| Compound | System | Functional | Result |
|---|---|---|---|
| monoclinic hafnium oxide | ($\mathrm{Nb_{Hf}}$ + $\mathrm{N_{O}}$) complex, charge -1, spin 1/2, on the O site with 4 Hf at a mean 2.20 Å, about C1 symmetry, nucleus: O with 2 Hf at 2.03 to 2.12 Å and 1 Nb at 2.10 Å, 2.1 Å from the atom with the most spin | PBEsol on HSE06 geometries | ¹⁷O Fermi contact term 4.11 MHz; ¹⁷O dipolar hyperfine coupling T (A∥ = a$_{iso}$ + 2T) -2.44 MHz; Voronoi spin population of the atom 0.030 electrons |
| sapphire (alumina) | $\mathrm{Re_{Al}}$ center, charge -1, spin 1/2, about C1 symmetry, nucleus: O with 3 Al at 1.81 to 2.01 Å and 1 Re at 2.08 Å, 2.08 Å from the atom with the most spin | DD-PBE0 on HSE06 geometries | ¹⁷O Fermi contact term -6.72 MHz; ¹⁷O dipolar hyperfine coupling T (A∥ = a$_{iso}$ + 2T) -6.22 MHz; quadrupolar coupling constant χ of oxygen-17 2.17 MHz; Voronoi spin population of the atom 0.047 electrons |